{"compound": "MnPd9Bi2", "space_group": "No. 123", "method": "r²SCAN", "nearest neighbours (Mn–Pd) [Å]": 2.77, "nearest neighbours (Pd–Pd) [Å]": 2.77, "nearest neighbours (Pd–Bi) [Å]": 2.84}
{"compound": "Zr6RuIn2", "space_group": "No. 189", "method": "r²SCAN", "volume [Å³/atom]": 22}
{"compound": "C19H16N4S", "space_group": "No. 2", "method": "r2SCAN+rVV10 shifted to the HSE06 gap", "calculated onset above band gap [eV]": 0.01, "onset of direct absorption at 10 per μm [eV]": 2.32, "direct absorption at 589 nm [per μm]": 0.00, "efficiency of an ideal solar cell 0.5 μm thick by direct absorption [%]": 15.3}
{"compound": "RbCr3Te5", "space_group": "No. 12", "method": "r2SCAN+rVV10", "mean Bader basin volume (Rb) [Å³]": 30.1, "mean Bader basin volume (Cr) [Å³]": 12.3, "mean Bader basin volume (Te) [Å³]": 37.1}
{"compound": "orthorhombic La2TiO5", "method": "r²SCAN", "gap slope with pressure [meV/GPa]": 9.6, "calculated gap slope with log volume [eV]": -1.18, "calculated least direct gap slope with log volume [eV]": -1.45, "hydrostatic bulk modulus [GPa]": 123}
{"compound": "Mg3HfRh4", "space_group": "No. 166", "method": "r²SCAN", "states at Fermi level with spin-orbit coupling [per eV per atom]": 0.39, "cohesive energy with spin-orbit coupling [eV/atom]": 4.76}
{"compound": "LuGa3", "space_group": "Pm-3m", "method": "r²SCAN", "field gradient Vzz (Lu) [×10²¹ V/m²]": 0.00, "field gradient Vzz (Ga) [×10²¹ V/m²]": 7.53, "field gradient's asymmetry (Ga)": 0.00, "quadrupole coupling size (Ga) [MHz]": 31.1, "highest NQR line (Ga) [MHz]": 15.6}
{"compound": "Ca2MgPt3Ga4", "space_group": "P-4m2", "method": "r²SCAN", "bulk modulus [GPa]": 95}